crystal  theory  remark  result
O2 substituting for Se in freestanding monolayer 2H-MoSe2  dielectric-dependent range-separated hybrid r2SCAN  a charge is only barely stable; such values missed their lab check  (1+/0) CTL above the VBM 0.06 eV; (1+/0) CTL below the CBM 2.37 eV; ε(+1/0) vs. vacuum -5.92 eV
SiBrI* on Si-terminated HfSi(210) (cell axes b < c < a)  rev-vdW-DF2  this method missed its lab check  formation energy relative to HBr(g), SiH4(g), HI(g) and H2(g) -3.21 eV